Compound & System & Method & Remark & Dopant segregation energy referenced to the film's central layers (negative when segregation is favoured) [eV per Si] \\
\hline
a free-standing (010) film of 6 cation layers cut from polar orthorhombic (Pca21) HfO2 & polar axis c, 2×1 cell, bare, doped with 1 Si for Hf per 53 Å² cell, dopants in the outermost cation layer at the face with the higher vacuum level before doping & one-shot HSE06 on r2SCAN+rVV10 orbitals and geometries & the same calculation in r2SCAN+rVV10 missed its lab check & -1.497 \\